Computed values

Hf$_2$TiTe$_9$ (space group P-1); rVV10; mean Ti–neighbor distance (8 nearest neighbors): 2.981 Å